crystal, case, theory, remark, lowest-direction migration energy relative to bulk [eV], "migration barrier in the easiest direction minus the bulk's, plus the segregation energy [eV]"
diffusion of the interstitial C along the coincidence interface of Si-terminated CoSi2(111) with β-Si3N4(0001), "matched at 4:1 surface cells, rotated by 0°, Si3N4 strained by -1.2% and -1.2%", PBEsol, "the same calculation in r2SCAN missed its lab check; an idealized interface; the defect's lowest form includes an antisite, and might come apart; some host atoms leave their sites in the lowest form; depends on the coverage, as the cell is narrow", -0.08, -0.72